Computed values

DFT (r2SCAN) run on strontium thioaluminate (Cccm), temp. 300 K finished: cubic forces at classical thermal displacements percent of harmonic = 16, four phonon percent of heat carrying phonons scattering = 9, tunnelling percent of conductivity = 4
r²SCAN+U run on NiRuF5 (C2/c) (remark: has imaginary modes; without LO-TO splitting) finished: top optical phonon = 590 cm-1
DFT (r2SCAN) run on K2Cu2ThS4 (C2/m) finished: highest polar longitudinal frequency = 308 cm-1
r²SCAN+rVV10 run on Ba6Te2Se3S (C2/m) finished: rms displacement along one axis at 298 K (Ba) = 0.108 Å, rms displacement along one axis at 298 K (Te) = 0.105 Å, rms displacement along one axis at 298 K (Se) = 0.110 Å, rms displacement along one axis at 298 K (S) = 0.117 Å